Computed values

the reaction Ir(CH2CHCHCH2)(Cp)* → Ir(CH2CHCHCH2)* + (Cp)* on Ir(111) precovered with 5.6 NH per nm² (cell cross-section 1.61 nm^2) was studied in harmonic transition-state theory on RPBE//rev-vdW-DF2 (remark: the layer rearranges into a lower form than its reference; the layer has a lower arrangement that the search missed; counts from the reactant's rearranged layer; the top may be too high, as its layer is in a higher form than the reactant's; the search may have missed a lower arrangement of the layer; DFT didn't follow the whole path; may be too fast, as any rise to the separated fragments isn't counted; the reactant is unbound in this method, so this means little), where its log10(kf/s⁻¹) at 200 °C equals -20.4, its log10(kf/s⁻¹) at 300 °C equals -14.7 and its log10(kf/s⁻¹) at 400 °C equals -10.7.
Within harmonic transition-state theory on RPBE//rev-vdW-DF2, the surface reaction CCF2_ads → CF2_ads + C_ads over Rh(100) is found to have a log10(kf/s⁻¹) at 200 °C of 3.6, a log10(kf/s⁻¹) at 300 °C of 5.3, a log10(kf/s⁻¹) at 400 °C of 6.5 and a base-10 logarithm of the per-site reverse rate constant in s⁻¹ at 300 °C and unit coverages of 0.2.
the dmpd (2,4-dimethylpentadienyl) H-loss step Ru(dmpd)2* → Ru(CH3C(CH)CHC(CH2)CH3)(dmpd)* + H* on Ru(10-15) precovered with 5.9 NH per nm² (1.69 nm² cell, dmpd: 2,4-dimethylpentadienyl) was studied in harmonic transition-state theory on optB88-vdW//rev-vdW-DF2 (remark: the same calculation in rev-vdW-DF2 missed its lab check on clean surfaces' barriers; the layer rearranges into a higher form than its reference, and a lower one may exist; the search may have missed a lower arrangement of the layer; may be too fast, as any rise to the separated fragments isn't counted), where its log10(kf/s⁻¹) at 200 °C equals 9.8, its log10(kf/s⁻¹) at 300 °C equals 10.3, its log10(kf/s⁻¹) at 400 °C equals 10.7 and its log10 of the unblocked reaction probability per gas-surface encounter at 300 °C (no blocking by the layer) equals 0.0.
the reaction SiHCl3* → SiCl3* + H* on Ni-terminated δ-Ni2Si(100) (axes b < a < c) precovered with 5.7 CO per nm² (1.05 nm² cell) was studied in harmonic transition-state theory on optB88-vdW//rev-vdW-DF2 (remark: the same calculation in rev-vdW-DF2 missed its lab check on clean surfaces' barriers; the layer rearranges into a higher form than its reference, and a lower one may exist; it may split as it lands; may be too fast, as any rise to the separated fragments isn't counted), where its log10(kf/s⁻¹) at 200 °C equals 12.1, its log10(kf/s⁻¹) at 300 °C equals 12.4 and its log10(kf/s⁻¹) at 400 °C equals 12.5.